Computed values

Ge, B–S complex (BGe–SGe), in its lowest form at each charge / r2SCAN / lowest principal value of the force dipole tensor at defect charge q = 0 (positive when it dilates the crystal): -10.7 eV / P2 (q = 0), elastic dipole tensor eigenvalue with P1 ≤ P2 ≤ P3 (positive for expansion): -10.4 eV / largest principal value of the elastic dipole tensor in charge state 0 (positive for lattice expansion): -2.6 eV
HfO2(-111) (monoclinic, clean surface), surface Hf atom (bonded to 6 O, and to F of the adsorbate; 1.1 Å below the adsorbate-free surface's top heavy atom) beside intact adsorbed ClF3, coverage 0.76 per nm² / PBEsol ΔSCF on r2SCAN+rVV10 geometries (remark: its lab check passed, but had no case like this; at best metastable, as a reacted form is lower; less sure for a transition metal in a compound) / ΔBE(Hf 4f7/2) vs. the substrate peak: 0.26 eV